First-principles data

r2SCAN predicts that monoclinic PdPt4Au intermetallic (space group C2/m, monoclinic) has an enthalpy of formation of -0.02 eV per atom.
r2SCAN+U predicts that tetragonal aluminum tungsten oxide Al2WO6 (space group P42/mnm, tetragonal) has an enthalpy of formation of -2.86 eV per atom.
r2SCAN predicts that hexagonal silver aluminum oxide Ag5Al6O12 (space group P-62m, hexagonal) has an enthalpy of formation of -2.21 eV per atom.
r2SCANh predicts that rhombohedral zinc titanium osmium oxide Zn15Ti16OsO48 (space group R3, rhombohedral) has an enthalpy of formation of -2.64 eV per atom.